r²SCAN+D3(BJ) gives the (10-10) surface of Sc3ZnGa3Ge2 (P-62m) (11.8 Å film) a γ_surf of 1.3 J m-2.
HSEsol+SOC gives a (11-20) surface slab of Cu2SrBaSi2 (thickness ≈ 8 Å, Cs substituted for the outermost Ba) a calculated E_g of 0.0 eV.
EAM (force field) gives CoMo4Ta5 (P4/mmm, tetragonal) an incompressibility of 205 GPa.
DFT-PBEsol predicts that Sn3Ge3Si10 (Cm, monoclinic) has a density of states N(E) averaged over approximately E_F ± 0.4 eV of 0.087 states/eV per atom.